Computed values

Formula	Symmetry	Case	Method	Remark	Result
the reaction Mo(N(CH3)2)2(NH2)* → Mo(N(CH3)2)2* + NH2* on Mo/N-terminated β-Mo2N(001)	-	-	harmonic transition-state theory on optB88-vdW//rev-vdW-DF2	the same calculation in rev-vdW-DF2 missed its lab check on barriers	log10(k1/s⁻¹), forward step, T = 200 °C 4.5; log10(k1/s⁻¹), forward step, T = 300 °C 5.8; log10(k1/s⁻¹), forward step, T = 400 °C 6.7; log10(k_rev/s⁻¹) at 300 °C, per site at unit coverages 5.6
AlN(10-10) with all outermost Al and N atoms singly capped by F and H respectively	-	etch step *AlF + HF(g) → *AlF-F + H (on 1 N) (HF splitting its H-F bond), 0.93 nm² cell	r²SCAN+rVV10	charges from the smooth valence density	summed Bader partial charge of the atoms supplied by the gas (after reaction, before product desorption) -0.49 e
a-InGaZnO4 obtained at a quenching rate of 270 K ps⁻¹	-	O atom (bonded to 1 In and 2 Ga at 1.86 to 2.14 Å), defect-free, quenched sample 2	r²SCAN	such values missed their lab check; a learned potential made the glass	¹⁷O NMR quadrupolar coupling parameter C_Q 5.21 MHz; quadrupolar asymmetry 0.67
α-cristobalite SiO2(101) with 4.9 single Si-OH groups per nm²	-	etch step (*CH2)(*O)2SiF + H2O(g) → (*O)2SiF(OH) + *CH3 (H2O breaking the Si-C back bond; CH2 in place of one of the site's O neighbours), 1.63 nm² cell	HSE06-D3(BJ)//r²SCAN+rVV10	r2SCAN+rVV10 missed its lab check on barriers	energy barrier from the adsorbed state 2.56 eV; transition-state energy relative to the separated reactants 1.97 eV; reverse barrier 1.94 eV
free pair of neutral krypton and xenon atoms	-	lowest electronic state found, spin-unrestricted	scalar-relativistic r²SCAN	-	net number of unpaired electrons at 1.3 Å 2; net number of unpaired electrons at 1.4 Å 0.00; net number of unpaired electrons at 1.5 Å 0.00; net number of unpaired electrons at 1.6 Å 0.00; net number of unpaired electrons at 1.8 Å 0.00; net number of unpaired electrons at 2 Å 0.00
elementary reaction *Al(Me-amd)(CH3)2 → *Al(Me-amd)(CH3) + *CH3 on NiAl(110) (Al/Ni termination)	-	Me-amd: N,N'-dimethylacetamidinate	harmonic transition-state theory on RPBE//rev-vdW-DF2	the reactant is unbound in this method, so this means little	log10(k1/s⁻¹), forward step, T = 200 °C 11.3; log10(k1/s⁻¹), forward step, T = 300 °C 11.6; log10(k1/s⁻¹), forward step, T = 400 °C 11.9
dissociative electron ionisation of an isolated SiHCl2Br molecule giving neutral SiHCl2, Br⁺ and 2 outgoing electrons	-	-	r²SCAN-D4//ωB97X-D3(BJ)	not checked against measurements	thermochemical threshold at 0 K 15.70 eV
baddeleyite-type hafnium oxide	-	Ta replacing Hf, charge +1, no free-carrier scattering, averaged over directions	HSE06 (partly with r²SCAN force constants) + T-matrix and Boltzmann transport	the same calculation in r2SCAN missed its lab check on dopants that give free carriers; the defect's scattering is probably a little low; the change in the bonds probably reaches beyond the atoms calculated; the host's anharmonic force constants fit less well than usual	defect concentration for a 10% reduction in lattice thermal conductivity at 300 K 6e+20 cm^-3
cubic indium oxide	-	Si replacing In paired with H in an interstitial position, charge +2, C1 symmetry, local vibrational mode: the 3rd highest of 7, a bend or wag of H across its bond to O	HSE06 at r²SCAN's lattice	-	harmonic frequency ω 966 cm^-1
Σ55 (9-52)[11-2] symmetric tilt grain boundary in fcc Ir	-	-	r²SCAN	this method missed its lab check	GBE 1.882 J m-2; excess volume per unit area 0.39 Å
uncharged aqueous species [GeF3(OH)(H2O)2]	-	octahedral, singlet	ωB97M-V/SMD//B3LYP-D4 with 12 explicit outer waters	-	total IAO charge on the outer water molecules 0.30 e
solid Mo(C5H12N2S)(CO)5 (C5H12N2S has SMILES CN(C)C(=S)N(C)C)	-	molecular crystal, space group P21/c, 4 formula units per primitive cell	rev-vdW-DF2	this method missed its lab check on differences between like compounds; probably too high, as the crystal has no thermal expansion or disorder	solid-to-vapor entropy change at 1 bar and 298 K 258 J/(mol K)
lanthanum arsenide (La4As3)	I-43d, No. 220	r2SCAN structure	r²SCAN	without dispersion, so weakly bound layers or chains may lie too far apart	G/A (ballistic) across (001) 0.331 ×10¹⁵ S/m²; G/A (ballistic) across (110) 0.323 ×10¹⁵ S/m²; G/A (ballistic) across (111) 0.325 ×10¹⁵ S/m²
silicon	Fd-3m, No. 227	N interstitial at the interstitial-type Frank partial dislocation, Burgers vector 1/3⟨111⟩, line along ⟨110⟩, fault plane (111), core structure: 5/7 ring, with every atom fourfold, one defect per 15.4 Å of line	r²SCAN	-	dNN(N) at the dislocation core, q = 0 1.75 Å; net atomic charge of N at the dislocation core from Löwdin population analysis, charge state 0 -0.93 e; m_Hirshfeld(N) at the dislocation core, q = 0 0.01 Bohr magnetons; distance of the lowest-energy site from the dislocation core centre, charge state 0 1.6 Å; ΔV/V (Voronoi) of its most favorable site in the clean core (q = 0) 4.0 %
GaN(0001)-2×2, N adatom structure, H-covered	-	neutral Y atom on Ga's site, 1.05 nm² cell	r²SCAN+rVV10	this method missed its lab check	segregation energy from the fifth atomic layer to the top atomic layer (a covered site) (negative if favourable) 0.38 eV; segregation energy from the fifth atomic layer to the top atomic layer (a site that bears an adatom) (negative if favourable) -1.63 eV; fifth-to-third atomic layer segregation energy ΔE_seg (negative when energetically favored) -1.38 eV
a 4-atom Ru cluster on monolayer 1T-HfS2	-	lowest form found, unreacted with the surface	r²SCAN+rVV10	this method missed its lab check; rests on an intact structure that is metastable against reacting with the surface; the flat form isn't level	Eb/n relative to isolated adatoms (positive = attractive) 0.16 eV; reaction energy for cluster(N) → cluster(N−1) + isolated adatom, all adsorbed 0.21 eV; energy per atom relative to the bulk metal 1.98 eV; mean adsorption energy per atom relative to free atoms (positive = exothermic) 4.69 eV
atomic Cl adlayer on Al-terminated Al3Ta(110)	-	1.4 nm² cell	RPBE//rev-vdW-DF2	not checked against measurements; the surface itself rearranges; at best metastable in rev-vdW-DF2; lies above a mixture of thinner and denser layers in rev-vdW-DF2; may be far too high, as forms that rebuild the surface were set aside	integral formation energy per adsorbate at 10.8 nm⁻², referred to gaseous Cl2 -1.51 eV; integral formation energy per adsorbate at 11.5 nm⁻², referred to gaseous Cl2 -1.40 eV
4H-SiC (P63mc) with P on 1.56% of the C sites (7.6×10²⁰ cm⁻³)	-	periodic array of neutral dopants, site beside 4 Si (hexagonal), at the undoped r2SCAN lattice, site symmetry 3m	r²SCAN	not checked against measurements; another form is close in energy, and other methods may prefer it	spin-orbit correction to the Fermi energy measured from the conduction band minimum of the undoped host with rigid bands at the same electron density 0.000 eV
O-site N in amorphous In-Zn mixed oxide ([In]:[Zn] = 1:5)	-	at an O site originally bonded to Zn at 2.02 Å, Zn at 2.04 Å, Zn at 2.05 Å, In at 2.30 Å	DD-PBE0	a learned potential made the glass; not checked against measurements, and a related check on crystals missed; a single hole may be bound too weakly; one site in one model	(+/0) level's depth below the conduction band minimum 0.58 eV; (0/-) level's depth below the conduction band minimum 1.13 eV; (+/0) level relative to the valence band maximum 2.13 eV; (0/-) level relative to the valence band maximum 1.57 eV
amorphous indium gallium oxide with an atomic In:Ga ratio of 1:1	-	O atom (bonded to 1 In and 2 Ga at 1.84 to 2.18 Å), defect-free, quenched sample 1	r²SCAN with semicore states	such values missed their lab check; a learned potential made the glass	¹⁷O NMR quadrupolar coupling parameter C_Q 5.47 MHz
reaction ZnCl(OH)(g) + e⁻ → ZnCl⁻(g) + OH(g)	-	-	ωB97M-V//ωB97X-D3(BJ)	not checked against measurements	thermochemical threshold at 0 K 1.97 eV
4H-silicon carbide	-	carbon–silicon divacancy, 4H polytype, charge -1, spin 1/2, on the quasi-cubic site of C and the quasi-cubic site of Si, about Cs symmetry, nucleus: C with 4 Si at 1.88 to 1.90 Å, 2.93 Å from the atom with the most spin, mean of 2 alike	r²SCAN on HSE06 geometries	in a test radical the isotropic part was over 25% off the all-electron value	isotropic HFCC for ¹³C 16.6 MHz; anisotropic ¹³C HFC A_aniso (A∥ = A_iso + 2A_aniso) 4.49 MHz
free pair of neutral germanium and bromine atoms	-	lowest electronic state found, the interaction energy over the bare nuclei's repulsion	scalar-relativistic r²SCAN	not checked against measurements	screening function of the repulsive pair potential at 1.2 Å 0.00390; screening function of the repulsive pair potential at 1.3 Å 0.00270; screening function of the repulsive pair potential at 1.4 Å 0.00180; screening function of the repulsive pair potential at 1.5 Å 0.00112; screening function of the repulsive pair potential at 1.6 Å 0.000623; screening function of the repulsive pair potential at 1.8 Å -1.53e-05
(0001) face of beta-Si3N4 carrying 6.0 NH2 sites and 6.0 NH sites per nm²	-	band of the N-H stretch of weakly hydrogen-bonded NH bonded to two Si (one mode per cell) at the reacting site before the step N-HfCl3* + NH3 → N-HfCl2(NH2)* + HCl (earlier: HfCl4 binds at N-H and loses Cl as HCl), 1.5 nm² cell	GGA-PBEsol	-	mean bond length ⟨r⟩ of the stretching bonds 1.041 Å
reaction Al(C2H5)(Cp)* → Al(Cp)* + C2H5* on Al/Co-terminated CoAl(110)	-	-	rev-vdW-DF2	this method missed its lab check	barrier height from the adsorbed reactant to the transition state 1.03 eV
the gas-phase dissociative ionization e⁻ + InCl(OH2) → In(OH2)⁺ + Cl + 2 e⁻	-	-	ωB97M-V//ωB97X-D3(BJ)	not checked against measurements	thermochemical threshold at 0 K 9.66 eV
Mg at a Σ17(530)[001] STGB of bcc Mo	-	substituting on the most compressed Mo site, one solute atom per 0.87 nm²	r²SCAN	this method missed its lab check	solute segregation energy, referenced to a substitutional site in bulk Mo (negative values favour segregation) 0.15 eV
an isolated pair of neutral Sn and Xe atoms	-	lowest electronic state found, relative to the separate atoms	scalar-relativistic ωB97M-V	not checked against measurements	interaction energy at a separation of 2.4 Å 1.927 eV; interaction energy at a separation of 2.6 Å 0.820 eV; interaction energy at a separation of 2.8 Å 0.280 eV; interaction energy at a separation of 3 Å 0.030 eV; interaction energy at a separation of 3.25 Å -0.086 eV
(2×2)-O_hcp/Ru(0001) at θ_O = 0.25	-	C atom (bonded to 3 H and C) of intact adsorbed Pt(MeCp)Me3, coverage 0.99 per nm²	r²SCAN+rVV10	partly dissociated, with a bond stretched by over 18%	min. C-H bond distance 1.09 Å; length of the longest carbon–hydrogen bond 1.10 Å; length of the C–C bond 1.49 Å; vertical distance above the highest heavy atom of the adsorbate-free surface 3.5 Å
amorphous indium gallium zinc oxide with an atomic ratio of In:Ga:Zn = 3:1:2	-	O atom (neighbours Ga at 1.90 Å (which has 5 O), In at 2.04 Å (5 O), In at 2.20 Å (6 O)), defect-free, quenched sample 2	r²SCAN	not checked against measurements; a learned potential made the glass	ΔEB(O 1s, initial state) with respect to the pristine-film O average -0.31 eV
an intermediate of the gas-phase ligand exchange ScCl3 + Al(C2H5)3 → Sc(C2H5)Cl2 + Al(C2H5)2Cl	-	singlet, with both the old and the new bonds	PBE0-D3(BJ)//ωB97X-D3(BJ)	not checked against measurements	H(298 K) − ΣH(free reactants, 298 K) -157.4 kJ/mol
bcc tantalum	-	diffusion of the Cu_Ta-V_Ta complex, path: the lowest for long-range travel	GGA-PBEsol	this method missed its lab check	isotropic activation elastic dipole (saddle minus orientationally averaged initial state, expansion positive) 2.9 eV